Computed values

At the HSE06 level, tetragonal CrTi8 (space group I4/mmm) shows an electronic DOS in a window of about ±0.2 eV centered on the Fermi energy of 1.062 states/eV per atom.
According to HSEsol, Cu4AgAl5 (space group P4/mmm) (+2.4% uniaxial strain along [110]) (remark: doubtful) has an E_strain of 3.700 meV per atom.